Calculated properties

r2SCAN shifted to the HSE06 gap run on SrGaH4I (C2/m) finished: direct absorption onset at α = 1 μm⁻¹ = 4.73 eV, calculated optical absorption onset relative to E_g = 0.12 eV, direct absorption onset at α = 10 μm⁻¹ = 5.19 eV, direct optical absorption coefficient α at λ = 589 nm = 0.00 per μm, theoretical maximum power conversion efficiency of a 0.5 μm thick solar cell from direct absorption = 0.0 %
r2SCAN+rVV10 shifted to the HSE06 gap run on C10H9AuBrNS (P-1, no. 2) finished: direct absorption onset at α = 1 μm⁻¹ = 3.95 eV, calculated optical absorption onset relative to E_g = 0.04 eV, direct absorption onset at α = 10 μm⁻¹ = 4.23 eV, direct optical absorption coefficient α at λ = 589 nm = 0.00 per μm, theoretical maximum power conversion efficiency of a 0.5 μm thick solar cell from direct absorption = 0.0 %
r2SCAN+U shifted to the HSE06 gap run on Ce2TeF4 (R-3m) finished: direct absorption onset at α = 1 μm⁻¹ = 2.86 eV, calculated optical absorption onset relative to E_g = 0.01 eV, direct absorption onset at α = 10 μm⁻¹ = 3.79 eV, direct optical absorption coefficient α at λ = 589 nm = 0.00 per μm, theoretical maximum power conversion efficiency of a 0.5 μm thick solar cell from direct absorption = 6.1 %
r2SCAN shifted to the HSE06 gap run on CaAgScF6 (calcium silver scandium fluoride) (P4_2nm, no. 102) finished: direct absorption onset at α = 1 μm⁻¹ = 6.11 eV, calculated optical absorption onset relative to E_g = 0.97 eV, direct absorption onset at α = 10 μm⁻¹ = 6.52 eV, direct optical absorption coefficient α at λ = 589 nm = 0.00 per μm, theoretical maximum power conversion efficiency of a 0.5 μm thick solar cell from direct absorption = 0.0 %
r2SCAN shifted to the HSE06 gap run on Tm6WO12 (thulium tungsten oxide) (R-3, no. 148) (remark: 4f levels left out) finished: direct absorption onset at α = 1 μm⁻¹ = 4.55 eV, calculated optical absorption onset relative to E_g = 0.08 eV, direct absorption onset at α = 10 μm⁻¹ = 5.09 eV, direct optical absorption coefficient α at λ = 589 nm = 0.00 per μm, theoretical maximum power conversion efficiency of a 0.5 μm thick solar cell from direct absorption = 0.0 %
r2SCAN shifted to the HSE06 gap run on As3H2LiO9 (P2_1/c, no. 14) finished: direct absorption onset at α = 1 μm⁻¹ = 5.46 eV, calculated optical absorption onset relative to E_g = 0.24 eV, direct absorption onset at α = 10 μm⁻¹ = 6.34 eV, direct optical absorption coefficient α at λ = 589 nm = 0.00 per μm, theoretical maximum power conversion efficiency of a 0.5 μm thick solar cell from direct absorption = 0.0 %
r2SCAN+rVV10 shifted to the HSE06 gap run on CsYIn2Br6 (R3) finished: direct absorption onset at α = 1 μm⁻¹ = 4.07 eV, calculated optical absorption onset relative to E_g = 0.25 eV, direct absorption onset at α = 10 μm⁻¹ = 4.07 eV, direct optical absorption coefficient α at λ = 589 nm = 0.00 per μm, theoretical maximum power conversion efficiency of a 0.5 μm thick solar cell from direct absorption = 0.0 %
r2SCAN+U+rVV10 shifted to the HSE06 gap run on C2H7MnO8P (P2_1/c, no. 14) finished: direct absorption onset at α = 1 μm⁻¹ = 5.49 eV, calculated optical absorption onset relative to E_g = 0.04 eV, direct absorption onset at α = 10 μm⁻¹ = 6.78 eV, direct optical absorption coefficient α at λ = 589 nm = 0.00 per μm, theoretical maximum power conversion efficiency of a 0.5 μm thick solar cell from direct absorption = 0.0 %
r2SCAN shifted to the HSE06 gap run on Al4B6Ba3FK3Li2O20 (P-62c, no. 190) finished: direct absorption onset at α = 1 μm⁻¹ = 6.84 eV, calculated optical absorption onset relative to E_g = 0.95 eV, direct absorption onset at α = 10 μm⁻¹ = 7.92 eV, direct optical absorption coefficient α at λ = 589 nm = 0.00 per μm, theoretical maximum power conversion efficiency of a 0.5 μm thick solar cell from direct absorption = 0.0 %
r2SCAN+rVV10 shifted to the HSE06 gap run on C12H12N2O4 (P-1, no. 2) finished: direct absorption onset at α = 1 μm⁻¹ = 4.39 eV, calculated optical absorption onset relative to E_g = 0.19 eV, direct absorption onset at α = 10 μm⁻¹ = 4.61 eV, direct optical absorption coefficient α at λ = 589 nm = 0.00 per μm, theoretical maximum power conversion efficiency of a 0.5 μm thick solar cell from direct absorption = 0.0 %
r2SCAN+rVV10 shifted to the HSE06 gap run on Li3LaTe3 (R-3) finished: direct absorption onset at α = 1 μm⁻¹ = 2.96 eV, calculated optical absorption onset relative to E_g = 0.39 eV, direct absorption onset at α = 10 μm⁻¹ = 3.12 eV, direct optical absorption coefficient α at λ = 589 nm = 0.00 per μm, theoretical maximum power conversion efficiency of a 0.5 μm thick solar cell from direct absorption = 4.5 %
r2SCAN shifted to the HSE06 gap run on hexagonal gadolinium trihydroxide finished: direct absorption onset at α = 1 μm⁻¹ = 5.51 eV, calculated optical absorption onset relative to E_g = 0.06 eV, direct absorption onset at α = 10 μm⁻¹ = 6.35 eV, direct optical absorption coefficient α at λ = 589 nm = 0.00 per μm, theoretical maximum power conversion efficiency of a 0.5 μm thick solar cell from direct absorption = 0.0 %
r2SCAN shifted to the HSE06 gap + spin-orbit coupling run on BrFILa (R3m, no. 160) finished: direct absorption onset at α = 1 μm⁻¹ = 3.75 eV, calculated optical absorption onset relative to E_g = 0.08 eV, direct absorption onset at α = 10 μm⁻¹ = 4.36 eV, direct optical absorption coefficient α at λ = 589 nm = 0.00 per μm, theoretical maximum power conversion efficiency of a 0.5 μm thick solar cell from direct absorption = 0.4 %
r2SCAN shifted to the HSE06 gap run on LaP5O14 (lanthanum ultraphosphate) (Pmna, no. 53) finished: direct absorption onset at α = 1 μm⁻¹ = 7.58 eV, calculated optical absorption onset relative to E_g = 0.04 eV, direct absorption onset at α = 10 μm⁻¹ = 7.89 eV, direct optical absorption coefficient α at λ = 589 nm = 0.00 per μm, theoretical maximum power conversion efficiency of a 0.5 μm thick solar cell from direct absorption = 0.0 %
r2SCAN+rVV10 shifted to the HSE06 gap run on Li2ScBr5 (lithium scandium bromide) (Cm, no. 8) finished: direct absorption onset at α = 1 μm⁻¹ = 4.75 eV, calculated optical absorption onset relative to E_g = 0.13 eV, direct absorption onset at α = 10 μm⁻¹ = 4.79 eV, direct optical absorption coefficient α at λ = 589 nm = 0.00 per μm, theoretical maximum power conversion efficiency of a 0.5 μm thick solar cell from direct absorption = 0.0 %
r2SCAN+rVV10 shifted to the HSE06 gap run on C7H5NO3S (P21/c) finished: direct absorption onset at α = 1 μm⁻¹ = 4.67 eV, calculated optical absorption onset relative to E_g = 0.06 eV, direct absorption onset at α = 10 μm⁻¹ = 4.74 eV, direct optical absorption coefficient α at λ = 589 nm = 0.00 per μm, theoretical maximum power conversion efficiency of a 0.5 μm thick solar cell from direct absorption = 0.0 %
r2SCAN shifted to the HSE06 gap run on La3InO6 (lanthanum indium oxide) (Cmc2_1, no. 36) finished: direct absorption onset at α = 1 μm⁻¹ = 4.46 eV, calculated optical absorption onset relative to E_g = 0.18 eV, direct absorption onset at α = 10 μm⁻¹ = 4.92 eV, direct optical absorption coefficient α at λ = 589 nm = 0.00 per μm, theoretical maximum power conversion efficiency of a 0.5 μm thick solar cell from direct absorption = 0.0 %
r2SCAN+U+rVV10 shifted to the HSE06 gap run on NiMn2O6 (C2/m) finished: direct absorption onset at α = 1 μm⁻¹ = 2.94 eV, calculated optical absorption onset relative to E_g = 0.25 eV, direct absorption onset at α = 10 μm⁻¹ = 3.11 eV, direct optical absorption coefficient α at λ = 589 nm = 0.00 per μm, theoretical maximum power conversion efficiency of a 0.5 μm thick solar cell from direct absorption = 4.8 %
r2SCAN+U shifted to the HSE06 gap run on CoFeKO8P2 (P2_1/c, no. 14) finished: direct absorption onset at α = 1 μm⁻¹ = 3.65 eV, calculated optical absorption onset relative to E_g = 0.65 eV, direct absorption onset at α = 10 μm⁻¹ = 4.07 eV, direct optical absorption coefficient α at λ = 589 nm = 0.00 per μm, theoretical maximum power conversion efficiency of a 0.5 μm thick solar cell from direct absorption = 0.6 %
r2SCAN+rVV10 shifted to the HSE06 gap run on BeCl4Ge (Cmcm, no. 63) finished: direct absorption onset at α = 1 μm⁻¹ = 4.96 eV, calculated optical absorption onset relative to E_g = 0.05 eV, direct absorption onset at α = 10 μm⁻¹ = 4.98 eV, direct optical absorption coefficient α at λ = 589 nm = 0.00 per μm, theoretical maximum power conversion efficiency of a 0.5 μm thick solar cell from direct absorption = 0.0 %
r2SCAN+rVV10 shifted to the HSE06 gap run on FrMgI3 (francium magnesium iodide) (P6_3/mmc, no. 194) finished: direct absorption onset at α = 1 μm⁻¹ = 4.67 eV, calculated optical absorption onset relative to E_g = 0.64 eV, direct absorption onset at α = 10 μm⁻¹ = 5.61 eV, direct optical absorption coefficient α at λ = 589 nm = 0.00 per μm, theoretical maximum power conversion efficiency of a 0.5 μm thick solar cell from direct absorption = 0.0 %
r2SCAN shifted to the HSE06 gap run on BaMgO2 (P3121) finished: direct absorption onset at α = 1 μm⁻¹ = 4.89 eV, calculated optical absorption onset relative to E_g = 0.19 eV, direct absorption onset at α = 10 μm⁻¹ = 5.83 eV, direct optical absorption coefficient α at λ = 589 nm = 0.00 per μm, theoretical maximum power conversion efficiency of a 0.5 μm thick solar cell from direct absorption = 0.0 %
r2SCAN+U shifted to the HSE06 gap run on O7Si2VZr (C2, no. 5) finished: direct absorption onset at α = 1 μm⁻¹ = 3.22 eV, calculated optical absorption onset relative to E_g = 0.15 eV, direct absorption onset at α = 10 μm⁻¹ = 3.36 eV, direct optical absorption coefficient α at λ = 589 nm = 0.00 per μm, theoretical maximum power conversion efficiency of a 0.5 μm thick solar cell from direct absorption = 2.6 %
r2SCAN+U shifted to the HSE06 gap run on Ag2ZnCoF6 (silver zinc cobalt fluoride) (P2_1/c, no. 14) finished: direct absorption onset at α = 1 μm⁻¹ = 3.95 eV, calculated optical absorption onset relative to E_g = 0.96 eV, direct absorption onset at α = 10 μm⁻¹ = 6.05 eV, direct optical absorption coefficient α at λ = 589 nm = 0.00 per μm, theoretical maximum power conversion efficiency of a 0.5 μm thick solar cell from direct absorption = 0.5 %